DFT results

| Crystal | Space group | Case | Method | Remark | W site-projected magnetic moment inside the PAW augmentation sphere, defect charge -1 [Bohr magnetons] |
|---|---|---|---|---|---|
| triclinic ordered GeSe$_{0.75}$S$_{0.25}$ | P-1 | tungsten dopant on a germanium site, chemically ordered alloy, 2i lattice site, coordination shell of 1 S and 2 Se with mean radius 2.53 Å | r2SCAN+rVV10 | the spin is unsure | 0.87 |